Computed values

formula & system & theory & remark & transition level above valence band of amorphous ZrO2 (+1/0) [eV] \\
\hline
O_i near the a-ZrO$_2$/a-Al$_2$O$_3$ interface & 3.2 Å into the amorphous ZrO2 from interface 2, bonded to 2 O at charge +2, bonded to 3 Zr at charge -2 & r²SCAN & one site in one model; the glass itself may hold the carrier; the same calculation in HSE06 missed its lab check & 0.50 \\